According to r²SCANh, ScGa35N36 in P3m1 has a formation energy from the elements of -0.70 eV atom⁻¹.

According to DFT-r2SCAN, Ca₂Co₁₂P₇ in P-6 has a formation energy from the elements of -0.63 eV atom⁻¹.

At the r²SCAN+U level, Fe₃₈O₃₉ in P-1 shows a formation energy from the elements of -1.44 eV atom⁻¹.

According to DFT-r2SCAN, MgGeTeO₆ in P-31c has a formation energy from the elements of -1.79 eV atom⁻¹.

According to DFT-r2SCAN, NaAc₃Pt₈ in R3m has a formation energy from the elements of -1.00 eV atom⁻¹.

At the DFT-r2SCAN level, Ti₄N in Pmna shows a formation energy from the elements of -0.85 eV atom⁻¹.

At the DFT-r2SCAN level, BaBeSiO₄ in Cm shows a formation energy from the elements of -3.18 eV atom⁻¹.

At the DFT-r2SCAN level, Ca3MgIn2 in Cmmm shows a formation energy from the elements of -0.43 eV atom⁻¹.

According to r²SCAN+D4, Zr2GeAsTe2 in P-4m2 has a formation energy from the elements of -0.97 eV atom⁻¹.

At the DFT-HSE06 level, foordite SnNb₂O₆ shows a formation energy from the elements of -2.43 eV atom⁻¹.

At the DFT-r2SCAN level, Gd₃Ga in Pm-3m shows a formation energy from the elements of -0.30 eV atom⁻¹.

At the DFT-r2SCAN level, Dy2CuGe2O8 in Cm shows a formation energy from the elements of -2.54 eV atom⁻¹.

According to r²SCAN+rVV10, NaPb₂Se₃ in Immm has a formation energy from the elements of -0.74 eV atom⁻¹.

At the DFT-HSE06 level, CuInSiTe4 in I-4 shows a formation energy from the elements of -0.29 eV atom⁻¹.

At the HSEsol level, Cd₂Zn₂TeSe₃ in C2 shows a formation energy from the elements of -0.72 eV atom⁻¹.

Experimentally, MnSe2 (Pa-3) has a formation enthalpy of -180.5 kJ/mol, or -0.6236 eV/atom (single crystal, 298.15 K, recalculated from 630-760 K with estimated heat capacity, emf). At the DFT-r2SCAN level, 1T-MnSe₂ shows a formation energy from the elements of -0.68 eV atom⁻¹.

At the r²SCAN+rVV10 level, Ni₅SbSe₂ in I4/mmm (spin-restricted) shows a formation energy from the elements of -0.26 eV atom⁻¹.

At the DFT-r2SCAN level, AlGeP in P3m1 shows a formation energy from the elements of -0.43 eV atom⁻¹.

At the r²SCAN+D4 level, PtTeSe in P3m1 shows a formation energy from the elements of -0.43 eV atom⁻¹.

According to DFT-r2SCAN, YAuPb in F-43m has a formation energy from the elements of -0.82 eV atom⁻¹.

In the lab, PbS (Fm-3m) shows a formation enthalpy of -100 kJ/mol (298 K). According to optB86b-vdW, B1 PbS has a formation energy from the elements of -0.60 eV atom⁻¹.

According to DFT-r2SCAN, TlBiO₃ in R3c has a formation energy from the elements of -1.00 eV atom⁻¹.

According to DFT-r2SCAN, TiNbGa in P6₃/mmc has a formation energy from the elements of -0.47 eV atom⁻¹.

According to r²SCAN+rVV10, La₃CoSn₇ in Amm2 has a formation energy from the elements of -0.64 eV atom⁻¹.